Calculated properties

orthorhombic Rb3K3Hg3TeSe2 in Imm2, orthorhombic
functional: HSE
remark: doubtful: it includes the strain energy of another functional's geometry
alloy formation enthalpy from the F-43m parent compounds RbKHgTe and RbKHgSe: -0.155 meV per atom